Task: estimate the r²SCAN+rVV10 result for a (001)-oriented Pd2Ga surface in Pnma, no. 62 (t_film = 11.7 Å) (remark: doubtful: it includes the strain energy of another functional's geometry).
Answer: surface formation energy 1.9 J/m²